DFT results

Formula	Symmetry	System	Functional	Remark	Result	experiment
orthorhombic NbO₅Ta	Pmn2₁	(001) in-plane biaxial strain of -3%	LDA	doubtful	elastic strain energy 29.35 meV per atom	-
FeCoNi2	Pmmm	-	EAM (force field)	-	polycrystalline shear modulus in the Voigt-Reuss-Hill approximation 64.71 GPa; polycrystalline Young's modulus (Hill) 171.4 GPa; ν_VRH 0.324; polycrystalline longitudinal elastic wave velocity vl 5.357 km s⁻¹; isotropic aggregate VS 2.732 km s⁻¹; elastic-constant Debye temperature TD 408.4 K	-
C15 V₂Zr	-	(001) in-plane biaxial strain of -1.2%	PBEsol	without LO-TO splitting	maximum zone-center phonon frequency (no LO-TO splitting) 260 cm^-1	-
tetragonal ordered Hf₀.₅Zr₀.₅O₂	P4̄m2	at 9 GPa	GW (G₀W₀@PBE)	-	computed band gap 5.89 eV	-
MgCl2	P42/mnm	-2% biaxial strain in the (001) plane	PBE	-	lowest optical phonon frequency at Γ (imaginary shown as negative) 30.81 cm^-1; average high-frequency dielectric constant 3.003; long-wavelength index of refraction (isotropic average) 1.733; optical anisotropy Δn (ne − no) 0.011	unstrained MgCl2 (R-3m): refractive index 1.59 (298 K)
cubic BF₄InS	F4̄3m	-	SevenNet-l3i5 (machine-learned potential)	-	lowest optical phonon frequency at Γ (imaginary shown as negative) -100.1 cm^-1	-
B4PN3	P-43m	-	PET-OMat-S (machine-learned potential)	-	polycrystalline shear modulus in the Voigt-Reuss-Hill approximation 249.7 GPa; polycrystalline Young's modulus (Hill) 578.0 GPa; elastic constant C11 556.2 GPa; elastic constant C12 143.5 GPa; elastic constant C44 283.6 GPa; ν_VRH 0.157	-
ZrTiCr2N4	P2/m	-	MACE-MPA-0 (machine-learned potential)	without LO-TO splitting	maximum zone-center phonon frequency (no LO-TO splitting) 515 cm^-1	-
tetragonal AgIn₂LiSe₄	I4̄	-	PBE+D3	-	lowest optical phonon frequency at Γ (imaginary shown as negative) 37.00 cm^-1	-
monoclinic MnO₂₀Sn₉	C2/m	-	PBE+U	-	ΔHf -2.05 eV per atom	-
monoclinic Al₂GaIn₃N₆	Cm	(100) in-plane biaxial strain of -1%	PBE	-	electron effective mass m* 0.13 m_e	-
cubic CoF₁₂K₄Ni₃	Im3̄m	-	PBE+U	-	magnetic moment 0.05 Bohr magnetons per atom	-